Calculated properties

With DFT (PBE), we obtain for a (010) surface slab of NiIrSi$_2$ (thickness: approx. 12 Å, indexing: ordered cell) an a of 3.300 Å, a unit-cell edge length b of 5.432 Å, an average nearest-neighbor distance of 2.329 Å and a thickness between the outermost atoms of 10.82 Å.

Calculations on the (10-10) surface of AgZn2 [P63/mmc] (13.1 Å film) with DFT (PBEsol) yield a calculated bandgap of 0.0 eV.

With DFT (PBE), we obtain for ordered In$_{0.5}$Ga$_{0.25}$Al$_{0.25}$Sb$_{0.375}$As$_{0.625}$ [Pm] (remark: doubtful: it includes the strain energy of another functional's geometry) a ΔE$_{mix}$ vs. R3m In$_2$GaAlAs$_4$ and R3m In$_2$GaAlSb$_4$ of 30.13 meV atom⁻¹.

With DFT-LDA, we obtain for the (110) surface of chalcopyrite MgGeAs$_2$ (film thickness 4.2 Å) an ionization potential (IP) of 5.5 eV.

With DFT-LDA, we obtain for the (100) surface of monoclinic CoGe [C2/m] (film thickness 16.9 Å) an electronic density of states near the Fermi level (within about 0.2 eV) of 0.645 states/eV per atom.

With DFT-LDA, we obtain for the (0001) surface of delta-Al$_3$Ni$_2$ (film thickness 14.8 Å) (remark: doubtful: the k-mesh, or the interpolation on it, may be too coarse) an electronic density of states near the Fermi level (within about 0.2 eV) of 0.261 states/eV per atom.

With r2SCAN meta-GGA, we obtain for HfZrTi2Ge4Si4 [C222] a density of 6.628 g/cc, an average nearest-neighbor distance of 2.628 Å, an a of 8.647 Å, a unit-cell edge length b of 8.848 Å, a lattice constant c of 5.032 Å and a mean interatomic distance between zirconium and its 10 nearest neighbouring atoms of 2.810 Å.

With DFT (PBE), we obtain for neutral antisite P on the Ga sublattice (next to 3 As and 1 P) in ordered Ga$_{0.4}$Al$_{0.6}$P$_{0.6}$As$_{0.4}$ [Cm] (30-site supercell) a mean outward relaxation of the nearest neighbours around the defect of 0.054 Å and a largest atomic shift in the host crystal of 0.123 Å.

With optB88-vdW, we obtain for the (11$\bar{2}$0) surface of Ga$_3$As$_2$Sb [P3m1] (film thickness 4.1 Å) a calculated direct band gap of 1.571 eV.

With DFT-LDA, we obtain for a two-dimensional (2D) nanosheet of trigonal SbI$_3$ (3-layer) an ionization potential (IP) of 6.2 eV.

Calculations on a two-dimensional (2D) nanosheet of ordered In$_{0.5}$Ga$_{0.5}$Se [Pmn2$_1$] (layer number N = 1) with HSE06@PBE yield an electron affinity χ of 3.9 eV.

With DFT (PBEsol), we obtain for a two-dimensional (2D) nanosheet of Sn$_2$TiS$_3$Se$_3$ a heat of formation of -0.6 eV atom⁻¹.

Calculations on wurtzite SiGe [P63mc] with GFN1-xTB (tight binding) yield a bulk modulus K of 76 GPa.

Calculations on Pb replacing Al (site 1 of 2) in AlIn$_2$N$_2$As [Pm] (1/4 substitution) with DFT (PBEsol) yield an electronic density of states near the Fermi level (within about 0.4 eV) of 0.121 states/eV per atom.

With DFT (PBEsol), we obtain for neutral antisite In on the Al sublattice in ordered Sc$_{0.5}$Al$_{0.25}$In$_{0.25}$N [Pmm2] (-1.6% biaxial epitaxial strain on (001) (ordered-phase indexing), 32-atom simulation cell, elemental phases as reference) an E$_f$ of 2.8 eV.

Calculations on ordered Hg$_{0.75}$Zn$_{0.25}$Se$_{0.5}$Te$_{0.25}$S$_{0.25}$ [Pm] with HSE03 (remark: doubtful: the step to a band edge, which was taken from another method's bands, may not hold here) yield a calculated bandgap of 0.0 eV.

With PET-OMAD-S (machine-learned potential), we obtain for the (010) surface of Cd2ZnSTe2 [Cm] (8.8 Å film) a γ$_{surf}$ of 0.3 J/m2.

Calculations on the (11$\bar{2}$0) surface of Ti$_2$CN [R$\bar{3}$m] (film thickness 4.5 Å) with DFT (PBEsol) yield an E$_{vac}$ − E$_F$ of 3.9 eV.

With rSCAN, we obtain for ordered AgGaSe$_{1.5}$S$_{0.5}$ [C2] (remark: doubtful: it includes the strain energy of another functional's geometry) a heat of formation of -0.6 eV atom⁻¹.

With DFT (PBE), we obtain for the (110) surface of Cu2InAl3 [Fmm2] (8.6 Å film) (remark: doubtful: it includes the strain energy of another functional's geometry) a γ$_{surf}$ of 1.0 J/m2.

With PBE+D3(BJ), we obtain for PtSnSe$_4$ [C2/m] an average volume per atom of 23 Å^3/atom.

In experiments on In2O3 (Ia-3), the electron affinity is 4.5 eV. Calculations on the (001) surface of In$_2$O$_3$ [C2/m] (film thickness 19.8 Å) with DFT (PBEsol) yield an electron affinity χ of 5.8 eV.

Calculations on Sn replacing In (next to 4 P) in In$_2$Ga$_2$P$_3$Bi [Cm] (25% Sn-doped) with revPBE yield an electronic density of states near the Fermi level (within about 0.4 eV) of 0.195 states/eV per atom.

With r2SCAN meta-GGA, we obtain for a neutral missing Zn atom in ZnSiN$_2$ [R3m] (28-site supercell) (remark: doubtful) a total magnetic moment per cell of 2 μB.